CuFeAu$_{2}$O$_{4}$ in P2/m was studied in r²SCAN+U, where its ΔE$_{f}$ equals -0.79 eV/atom. Within DFT-LDA, the (100) surface of Nb2Te2Se in C2/m is found to have a work function of 4.62 eV. The (151) surface of YMg2In3 in Cmmm was studied in r2SCAN meta-GGA, where its E$_{surf}$ equals 0.87 J/m2. ZnMnAl$_{4}$S$_{8}$ in P$\bar{4}$ was studied in r²SCAN+rVV10 (remark: without scattering by spins), where its lattice thermal conductivity κ$_{a}$ at 300 K from r2SCAN BTE calculations equals 10.17 W/m·K, its lattice thermal conductivity along the b axis at 300 K (BTE, r2SCAN) equals 10.17 W/m·K, its κ$_{L}$ along c at 300 K (r2SCAN-BTE) equals 11.12 W/m·K, its κ$_{L}$ (avg., isotopically pure, 300 K, r2SCAN-BTE) equals 10.69 W/m·K and its r2SCAN-BTE phonon thermal conductivity at 300 K, maximised over all directions equals 11.12 W/m·K. Within HSE06 hybrid DFT, Sc$_{6}$MoO$_{12}$ in R$\bar{3}$ is found to have a computed electronic band gap of 3.80 eV. Within r²SCAN+U, the SrLaFeSnO$_{6}$ (10$\bar{1}$) surface in Pc is found to have an E$_{surf}$ of 1.31 J/m2. Ti$_{3}$TcRh$_{2}$ in P$\bar{3}$m1 was studied in r2SCAN meta-GGA, where its atomic volume equals 14.6 Å^3/atom. the HfTe$_{4}$ (210) surface in P4/mcc was studied in r2SCAN meta-GGA, where its work function equals 4.62 eV. The (11-23) surface of Zn4TeSe3 in R3m was studied in r²SCAN+rVV10, where its E$_{surf}$ equals 0.61 J/m2. Experimentally, Mg3N2 (Ia-3) has a formation enthalpy of -461.1 kJ/mol (298 K). Mg$_{3}$N$_{2}$ in Ia$\bar{3}$ was studied in r2SCAN meta-GGA, where its ΔE$_{f}$ equals -0.92 eV/atom. V2GeC in P63/mmc was studied in isotropic Eliashberg theory in r²SCAN, where its isotropic Eliashberg T$_{c}$ (r2SCAN, SOC-corrected where applicable) equals 1.9 K. Within r²SCAN+rVV10, La$_{5}$As$_{4}$Br in I4/m is found to have an atomic volume of 29.2 Å^3/atom. the AgPtAsS$_{2}$ (130) surface in Cmc2$_{1}$ was studied in r²SCAN+rVV10, where its E$_{surf}$ equals 0.86 J/m2. Within r2SCAN meta-GGA, ZnAl$_{2}$GeN$_{4}$ in Pmn2$_{1}$ is found to have a ΔE$_{f}$ of -0.96 eV/atom. the Ti$_{4}$Fe (310) surface in I4/m was studied in r2SCAN meta-GGA, where its work function equals 4.02 eV. Ba2TiOF6 in Cc was studied in r²SCAN+U+rVV10, without spin-orbit coupling, at 300 K, where its conduction-band density of states effective mass equals 13.59 m_0 and its density of states effective mass of holes m$_{dh}$ equals 11.66 m_0.